The Al-N pair (Al on Cu's site and interstitial N) in Cu (space group Fm-3m, cubic) (108-site supercell) was studied in RPBE on rescaled r2SCAN geometries (remark: not checked against measurements), where its binding energy of the lowest-energy configuration found (positive = attractive) equals 0.407 eV.
Within rev-vdW-DF2//r2SCAN+rVV10, the reaction N-H* + Ru(acac)3 → N-Ru(acac)2* + Hacac (Ru(acac)3 = tris(acetylacetonato)ruthenium) at a full inhibitor layer of acetic acid (bound by AcOH + NH2* → C2H3O2* + NH3; 4.3 per nm²), less one molecule per cell, on amorphous Si3N4 with 4.3 NH2 and 4.3 NH per nm² (1.16 nm² cell) (remark: not checked against measurements; its edge-sharing tetrahedra may be unusually reactive; one patch of a glass that a learned potential made; the slab has a lower form) is found to have an overall reaction energy, separated reactants to separated products of 0.86 eV.
Mo(NH2)(HF)F3_ads → Mo(NH2)F3_ads + HF_ads on Mo2N(001) (β phase, Mo/N surface termination) was studied in harmonic transition-state theory on rev-vdW-DF2 (remark: this method missed its lab check on barriers; a lower minimum than the products' lies just after the saddle), where its common logarithm of the rate constant of the back reaction in s⁻¹ per site, at 300 °C and unit coverages equals 10.3.
an N dangling bond (backed by two Si and one Ga) near the interface of Si3N4 on the polar faces of GaN (1.4 Å into the amorphous Si3N4 from interface 1, the Ga face, (0001), of GaN against Si3N4) was studied in HSE06 (remark: one site in one model; shallow levels aren't counted), where its lowest-energy charge state with the Fermi level at the GaN valence band edge equals 0.00 e and its stable defect charge state at E_F = E_C of GaN equals -1 e.
Within ωB97X-D3(BJ), gaseous TiF2Cl2⁻ (doublet, anion of: dichlorodifluorotitanium) is found to have a Hirshfeld atomic charge of Ti of 0.38 e, a q_Hirshfeld per F atom of -0.32 e, a q_Hirshfeld per Cl atom of -0.37 e, a Hirshfeld spin on Ti of 0.90, a Hirshfeld spin density on each fluorine atom of 0.01 and a Hirshfeld spin density on each chlorine atom of 0.04.
N on O's site near the interface of amorphous HfO2 on amorphous In3GaZn2O8 (6.4 Å into the amorphous In3GaZn2O8 from interface 1) was studied in HISS (remark: one site in one model; a metastable level in HSE06; includes a wider rearrangement of the stack; the same calculation in HSE06 missed its lab check), where its (+1/0) charge transition level above the a-In3GaZn2O8 VBM equals 1.91 eV.
Within transition-state theory on r2SCAN+rVV10, an isolated H adatom on W(110) (remark: this method missed its lab check on barriers; only a scale, as the barrier is under 3 kT) is found to have a single-path hopping rate in the most favorable direction at 250 °C of 1.5e+12 s⁻¹ and a single-path hopping rate in the most favorable direction at 400 °C of 2.5e+12 s⁻¹.
Within RPBE on r2SCAN geometries, Pt on Al's site at the top of the slip by 1/6[11-2] on (111) in Al (space group Fm-3m) (remark: not checked against measurements) is found to have an E_seg at the site nearest the fault plane, negative for binding of -0.011 eV and a segregation energy at the lowest-energy site near the fault (negative = bound) of -0.045 eV.
Within HSE06, C15 CaPd2 (space group Fd-3m) (r2SCAN structure) is found to have an average Fermi velocity of 6.56 ×10⁵ m/s.
an isolated Nb⁰–In⁰ atom pair (lowest electronic state found) was studied in scalar-relativistic r2SCAN, where its E(HOMO) at a distance of 2.4 Å equals -3.68 eV.
A Ti(i) center in zinc blende BP was studied in G0W0 from r2SCAN + r2SCAN relaxation energies (remark: a lower state may be missing; less sure for a partly filled d or f shell; not converged with the cell's size; not checked against measurements), where its (0/-) level relative to the valence band maximum equals 1.77 eV.
Within r2SCAN on PBEsol geometries, randomly placed Al atoms on Ta sites in TaN (space group P-6m2, hexagonal) (11.8 per 100 lattice sites, or 24% of the Ta sites) is found to have an approximate relative contribution of tantalum to the PDOS at E_F of 84 %, an approximate relative contribution of nitrogen to the PDOS at E_F of 13 % and an approximate relative contribution of aluminum to the PDOS at E_F of 2 %.